Simulation summary

[transition-state theory on optB88-vdW//r2SCAN+rVV10 (no better than guessing on published processes)] pristine TiN(100) against an amorphous SiO2 surface carrying 4.1 OH groups per nm², initial uptake of RuO4 after the inhibitor trimethoxy(phenyl)silane (100 Pa; a full layer wherever it stays), precursor supplied at 10 Pa (remark: r2SCAN+rVV10 missed its lab check on sticking probabilities; first steps on ideal surfaces, not a film's selectivity; one patch of a glass that a learned potential made; the limits are for a further step that takes 1 s or no time; the slab has a lower form; this approach missed its lab check on selectivity; uptake on TiN(100) may be too high): lower bound on log₁₀(r_TiN(100)/r_SiO2) at 150 °C = 10.1, upper limit of log10 of the uptake rate on TiN(100) over that on SiO2 at 150 °C = 22.2